First-principles data

Crystal	Space group	Method	Remark	Formation energy [eV per atom]
LaScGa2	P4/mmm	optB88-vdW	-	-0.6
CuCo3Pt2	P2/m	r²SCAN	-	-0.1
W2IrNi intermetallic	Pmm2	SOGGA11	-	-0.1
SnBa2SbO6	Fm-3m	r²SCAN	-	-2.4
Ti2PtAl3 intermetallic	Cmmm	r2SCAN+SOC	-	-0.7
MgIn2Se4	R-3m	LDA	-	-0.7
AgYSSe	Cmm2	GGA-PBEsol	-	-1.3
MnFe2Pt3 intermetallic	P4/mmm	PET-OMat-S (machine-learned potential)	not the ground state	-0.2
lead mercury zinc sulfide PbHg2ZnS4	I-42m	GGA-PBEsol	-	-0.4
titanium tin telluride TiSnTe6	Pm	rVV10	-	-0.2
Al4TeSeS2Br4	P1	MACE-MPA-0+D3(BJ) (machine-learned potential)	-	-1.1
potassium copper sulfide KCuS	Cmcm	LDA	-	-0.8
YCu2Ga2 intermetallic	I4/mmm	r²SCAN	-	-0.5
Cd3Zn2Sn intermetallic	P4/mmm	SOGGA	-	0.1
IrLaAsO	P4/nmm	MACE-MPA-0 (machine-learned potential)	-	-1.9
In2CF2	P-3m1	GGA-PBEsol	-	-0.8
VPt2Al intermetallic	Fm-3m	r2SCAN+rVV10	-	-0.7
yttrium platinum boride YPt3B2	P6/mmm	RPA@r2SCAN	-	-0.6
AlGa2InAsSb3	Cm	r2SCAN+SOC	doubtful: it includes the strain energy of another functional's geometry	-0.3
Mg2HgZnSe4	I-42m	r²SCAN	-	-1.0
Cd2Sn2As2PSb	C2	LDA	-	-0.1
lanthanum platinum bismuth oxide LaPtBiO6	P312	HSE06	-	-1.6
IrRuGeSi	P4mm	r²SCAN	-	-0.3
tungsten ruthenium silicide WRu2Si	P4/mmm	PET-MAD-S 1.6 (machine-learned potential)	-	-0.3
indium aluminum antimonide In2AlSb3	C2221	optB86b-vdW	doubtful: it includes the strain energy of another functional's geometry	-0.1
strontium gold silicide SrAuSi3	I4mm	SOGGA	-	-0.5
beryllium zinc selenide Be3ZnSe4	P-43m	GGA-PBEsol	-	-0.7
neodymium indium nitride Nd3InN	Pm-3m	GGA-PBEsol	-	-0.9
Fe4Sn3 intermetallic	I4/mmm	HSE06	-	0.1
Pb2SbI	R-3m	LDA	-	-0.4
Mg3Nb2O8	C2/m	SCAN	doubtful: it includes the strain energy of another functional's geometry	-2.9
tin silicide SnSi5	Imm2	HSE06	doubtful: it includes the strain energy of another functional's geometry	0.1